Calculated properties

[PBE+D3(BJ)] monoclinic Pt3SSe5 [Cm, no. 8], two-dimensional crystal, 2L: ⟨dNN⟩ = 2.478 Å, thickness d from the bottommost to the topmost atom = 7.683 Å, average layer spacing d_avg = 4.971 Å
[PBE+D3(BJ)] monoclinic Nb5S8 (niobium sulfide) [C2/m, no. 12], two-dimensional crystal, 1 layer thick: ⟨dNN⟩ = 2.455 Å, thickness d from the bottommost to the topmost atom = 9.561 Å, unit cell dimension a = 3.247 Å, b lattice parameter = 5.727 Å
[GGA-PBEsol] NbRu2Al [Fm-3m], (110) surface, 4.3 Å film: ⟨dNN⟩ = 2.515 Å, film thickness (nucleus to nucleus) = 2.285 Å, shortest interatomic distance = 2.479 Å
[GGA-PBE] Al2Pd3 [I4/mmm], (110) surface, 4.4 Å film: ⟨dNN⟩ = 2.516 Å, film thickness (nucleus to nucleus) = 2.161 Å, shortest interatomic distance = 2.483 Å
[GGA-PBE] chalcopyrite copper gallium diselenide, (110)-oriented surface, film thickness 8.0 Å: ⟨dNN⟩ = 2.394 Å, film thickness (nucleus to nucleus) = 6.741 Å, shortest interatomic distance = 2.343 Å
[GGA-PBEsol] monoclinic Te8Se [C2, no. 5], (100)-oriented surface, film thickness 3.7 Å: ⟨dNN⟩ = 2.733 Å, film thickness (nucleus to nucleus) = 1.883 Å, shortest interatomic distance = 2.609 Å
[GGA-PBEsol] Rh2O3(II)-type indium oxide, (010)-oriented surface, film thickness 11.1 Å: ⟨dNN⟩ = 2.117 Å, film thickness (nucleus to nucleus) = 10.55 Å, shortest interatomic distance = 2.022 Å
[GGA-PBEsol] Hf3C2N, (001) film, about 14 Å thick, with B for the outermost C: ⟨dNN⟩ = 2.248 Å, thickness d from the bottommost to the topmost atom = 11.55 Å, substituent–host NN distance in the slab = 2.289 Å